amorphous In2O3, O atom (bonded to 3 In; to 4 In without the defect; 3.31 Å from the defect) at an O vacancy holding one H (charge +1; as H on metal; the missing O was bonded to 4 In; nearest metals In at 2.0 Å, In at 2.5 Å, In at 2.6 Å, In at 3.0 Å and In at 3.7 Å) / HSE06 on r2SCAN geometries (remark: such values missed their lab check; a learned potential made the glass) / quadrupole coupling C_Q of ¹⁷O 3.88 MHz
zinc-blende Si0.5Ge0.5, boron in an interstitial position (B_i), atomically ordered alloy, net magnetization 0 μB/cell (q = +1), 1 μB/cell (q = 0), metastable structure at q = 0 / HISS (remark: one charge is never the lowest (negative U)) / mass-weighted displacement ΔQ between the charge states (+1/0) 9.53 amu^½ Å / largest displacement of an atom between the charge states (+1/0) 1.10 Å